Simulation summary

| Crystal | System | Method | Remark | Result |
|---|---|---|---|---|
| m-HfO$_2$ (001) slab in vacuum (P21/c, 6 cation layers) | with 1 H2O taken up on each face per 26 Å² cell | r2SCAN on r2SCAN+rVV10 geometries | not checked against measurements; sensitive to the arrangement of H | vacuum-level difference ΔE$_{vac}$ between the two sides (absolute value) 0.00 eV |
| substrate-free Hf$_{0.5}$Zr$_{0.5}$O$_2$ film 5 cation layers thick, cut parallel to the (101) plane of the tetragonal P42/nmc crystal | indexed on a 3.6 × 3.6 × 5.2 Å cell, Hf and Zr in alternate planes, with 3 HCl taken up on each face per 45 Å² cell | PBEsol on r2SCAN+rVV10 geometries | not checked against measurements; it may have no barrier to the lower form; sensitive to the arrangement of H; only metastable | vacuum-level difference ΔE$_{vac}$ between the two sides (absolute value) 0.35 eV |
| a free-standing (001) film of 6 cation layers cut from anatase (I41/amd) TiO2 | 2×2 cell, with 1 NH3 taken up on each face per 57 Å² cell | r2SCAN on r2SCAN+rVV10 geometries | not checked against measurements; sensitive to the arrangement of H | vacuum-level difference ΔE$_{vac}$ between the two sides (absolute value) 0.00 eV |
| m-ZrO$_2$ (001) slab in vacuum (P21/c, 6 cation layers) | with 1 NH3 taken up on each face per 27 Å² cell | PBEsol on r2SCAN+rVV10 geometries | not checked against measurements; sensitive to the arrangement of H | vacuum-level difference ΔE$_{vac}$ between the two sides (absolute value) 0.00 eV |
| a free-standing (100) film of 6 cation layers cut from θ (C2/m) Al2O3 | indexed on a 11.8 × 2.9 × 5.6 Å cell, 2×1 cell, with 3 H2O taken up on each face per 33 Å² cell | r2SCAN+rVV10 | not checked against measurements; some molecules are loosely bound and turn easily; sensitive to the arrangement of H | vacuum-level difference ΔE$_{vac}$ between the two sides (absolute value) 0.00 eV; ionisation potential shift relative to the clean slab (measured from the bulk valence band maximum, averaged over the two faces) -1.55 eV |
| unsupported slab model of β-Ga$_2$O$_3$(001) built from 6 cation layers of the C2/m crystal | indexed on a 12.2 × 3.0 × 5.8 Å cell, 2×1 cell, with 2 H2O taken up on each face per 37 Å² cell | r2SCAN+rVV10 | not checked against measurements; sensitive to the arrangement of H | vacuum-level difference ΔE$_{vac}$ between the two sides (absolute value) 0.00 eV; ionisation potential shift relative to the clean slab (measured from the bulk valence band maximum, averaged over the two faces) -2.66 eV |